DFT-r2SCAN gives TlSbO2 [C2/c] an E_f of -1.19 eV/atom. DFT-HSE06 gives Cu4Si5O12 [P-421c] (no spin) a cell volume per atom of 16.5 Å³ per atom. DFT-r2SCAN predicts that the (211) surface plane of orthorhombic In2BeO4 [Pnma] has an E_surf of 1.54 J m⁻². r²SCAN+rVV10 predicts that La2YMgO5Cl [Pcca] has a shear modulus of elasticity of 41 GPa and an elastic modulus of 109 GPa. RPBE against the same mixture relaxed again gives tetragonal Sc16Ge11Te [P-4] (compare: mixture) an energy above the competing-phase mixture (RPBE) of 28 meV/atom. a learned potential, on a structure that the potential relaxed and DFT didn't gives hexagonal Re5B6 [P63/mmc] a volume after relaxation with a machine-learning interatomic potential instead of DFT of 10.07 Å³ per atom, a MLIP formation energy (MLIP-relaxed structure, no DFT relaxation) of -0.171 eV/atom and a machine-learned force field energy above the hull of competing phases (MLFF-optimised geometry, not optimised by DFT) of 172 meV/atom. DFT-r2SCAN gives orthorhombic AlNdO3 [Cmcm] (remark: 4f moments left out) a magnetic moment per atom of 0.00 Bohr magnetons per atom. r²SCAN+U gives orthorhombic Fe2Ba3O7 [Ccce] a crystallographic density Dx of 6.23 g/cm3 and an energy above the convex hull of competing phases of 12 meV/atom.